DFT results

| formula | space group | case | functional | result |
|---|---|---|---|---|
| cesium zinc bromide Cs3ZnBr5 | I4/mcm | -4.5% biaxial strain in the (001) plane, other dimensions held | DFT-LDA | effective mass of electrons 0.35 m_0 |
| ScAsGa4Al2N8 | I-4m2 | on the lattice of ScInGa4Al2N8 | DFT (PBE) | electronic DOS in a window of about ±0.4 eV centered on the Fermi energy 0.070 states/eV per atom |